DFT results

compound; space group; system; functional; calculated absorption onset offset E_onset − Eg [eV]; refractive index n (λ = 589 nm); birefringence value (Δn) at λ = 589 nm
spinel ZnIn₂O₄; Fd-3m, #227; gap: HSE06, wavelength: 589, thickness: 500; an independent-particle absorption spectrum (r2SCAN, shifted to HSE06's gap); 0.50; 2.00; 0.000
tetragonal Ag₂BeSiTe₄; I-42m, #121; gap: HSE06, wavelength: 589, thickness: 500; an independent-particle absorption spectrum (r2SCAN, shifted to HSE06's gap); 0.19; 3.09; 0.570